We ran HSE06 hybrid DFT on TiInSb in P4/nmm and found that its density of electronic states g(E) within roughly 0.2 eV on either side of the Fermi level is 0.703 states/eV per atom.
We ran SCAN on Cr3Al in Pm-3n, No. 223 (lattice fixed to that of Cr3Si) and found that its density of electronic states g(E) within roughly 0.2 eV on either side of the Fermi level is 0.648 states/eV per atom and its maximum site-projected spin moment is 0.000 μB.
When IrRuCu2Al4 in P3m1, No. 156 is calculated with SOGGA, the density of electronic states g(E) within roughly 0.2 eV on either side of the Fermi level is 0.458 states/eV per atom.
We ran TM on L12 MnNi3 (-2% [001] uniaxial strain) and found that its density of electronic states g(E) within roughly 0.2 eV on either side of the Fermi level is 0.761 states/eV per atom, its average band velocity magnitude at EF is 3.226 10⁵ m/s, its spin polarisation of the electronic states near the Fermi level is 9.28 %, its maximum site-projected spin moment is 3.287 μB, its elastic strain energy is 2.200 meV/atom and its stress along the uniaxial loading direction (positive for tension) is -3.069 GPa. In experiments on unstrained MnNi3 (Cu3Au type, ordered, Pm-3m), the ordered moment is 3.18 μB (for Mn, 298 K, neutron diffraction).